Calculated properties

- Mo(110) + (2×1)-O(3-fold hollow) at θ = 1/2, reaction MoCl5 → MoCl4* + Cl*, 10 Pa gas pressure, 1.12 nm² cell: transition-state theory on r2SCAN+rVV10 (remark: this method missed its lab check on sticking probabilities; a higher saddle may lie on the way; an upper limit; no saddle was found) log10 of the reaction probability per surface collision at 250 °C 0.0
- clean Ru(0001), tris(acetylacetonato)rhodium adsorbed on a full inhibitor layer of aniline (bound by aniline → C6H6N* + ½ H2; 1.9 per nm²), less one molecule per cell,, supercell area of 1.57 nm²: r2SCAN+rVV10 (remark: not checked against measurements) ΔE_ads for the molecularly adsorbed state (negative = stable) -1.89 eV
- amorphous HfO2 with 6.7 × 10¹⁴ F atoms/cm², bis(ethylcyclopentadienyl)ruthenium adsorbed, supercell area of 1.19 nm²: ωB97M-V//r2SCAN+rVV10 (remark: not checked against measurements; crowded by its periodic images; one patch of a glass that a learned potential made; the slab has a lower form) ΔE_ads for the molecularly adsorbed state (negative = stable) -1.53 eV
- NH2/NH-terminated amorphous Si3N4 (4.3 NH2/nm², 4.3 NH/nm²), reaction [C9H21NO3Si]H* + HfCl4 → [C9H21NO3Si]HfCl3* + HCl at a full inhibitor layer of (3-aminopropyl)triethoxysilane (bound by APTES → SiC9H22NO3* + H*; 1.7 per nm²), less one molecule per cell,, 10 Pa gas pressure, 1.16 nm² cell: transition-state theory on r2SCAN+rVV10 (remark: not checked against measurements; its edge-sharing tetrahedra may be unusually reactive; no saddle was found; one patch of a glass that a learned potential made; the products lie above the transition state; the slab has a lower form; with estimated vibrations) log10 of the net turnover frequency in s⁻¹ at 150 °C, neglecting competing reactions -8.7, log10 of the net turnover frequency in s⁻¹ at 250 °C, neglecting competing reactions -3.9, log10 of the net turnover frequency in s⁻¹ at 350 °C, neglecting competing reactions -0.6
- bare TiN(100), bis(ethylcyclopentadienyl)ruthenium adsorbed on a full inhibitor layer of pentanenitrile (bound by BuCN → C5H8N* + ½ H2; 2.8 per nm²), 1.78 nm² cell: transition-state theory on optB88-vdW//r2SCAN+rVV10 (remark: not checked against measurements; with estimated vibrations) molecular desorption activation energy from the local Arrhenius slope at 250 °C 0.98 eV, 150 °C rate constant for desorption as the intact molecule, as log10(k/s⁻¹) 6.5, 250 °C rate constant for desorption as the intact molecule, as log10(k/s⁻¹) 8.8, 350 °C rate constant for desorption as the intact molecule, as log10(k/s⁻¹) 10.3
- amorphous MoO3 with 4.1 OH per nm² (a model of molybdenum's native oxide), HfCl4 adsorbed on a full inhibitor layer of bis(dimethylamino)dimethylsilane (bound by SiMe2(NMe2)2 + H* → SiC4H12N* + C2H7N; 2.0 per nm²), less one molecule per cell,, 1.46 nm² cell: transition-state theory on optB88-vdW//r2SCAN+rVV10 (remark: not checked against measurements; one patch of a glass that a learned potential made; with estimated vibrations) molecular desorption activation energy from the local Arrhenius slope at 250 °C 1.28 eV, 150 °C rate constant for desorption as the intact molecule, as log10(k/s⁻¹) 2.5, 250 °C rate constant for desorption as the intact molecule, as log10(k/s⁻¹) 5.5, 350 °C rate constant for desorption as the intact molecule, as log10(k/s⁻¹) 7.4
- methylated amorphous SiO2 as a model for SiOCH, with 2.8 Si–CH3 nm⁻² and 1.4 OH nm⁻², reaction O-H* + NiCp2 → O-Ni(C5H5)* + CpH (NiCp2 = bis(cyclopentadienyl)nickel), supercell area of 1.45 nm²: ωB97M-V//r2SCAN+rVV10 (remark: r2SCAN+rVV10 missed its lab check on barriers; one patch of a glass that a learned potential made; the slab may have a lower form) activation energy Ea referenced to the adsorbed state 1.01 eV, transition-state energy relative to the separated reactants 0.32 eV
- OH-terminated a-WO3 (4.1 OH/nm²) as a model for tungsten native oxide, reaction C5H13O2Si* + H2 → C5H14O2Si + H* at a full inhibitor layer of trimethoxy(propyl)silane (bound by Si(nPr)(OMe)3 + H* → SiC5H13O2* + CH4O; 2.0 per nm²), 10 Pa gas pressure, 1.46 nm² cell: transition-state theory on r2SCAN+rVV10 (remark: this method missed its lab check on layers' densities and losses; one patch of a glass that a learned potential made; the saddle covers only part of the step; with estimated vibrations) log10(A / s⁻¹) for the reaction from the adsorbed state at 250 °C 10.0, log10 of the surface reaction rate constant relative to the adsorbed state, k in s⁻¹, T = 250 °C -13.4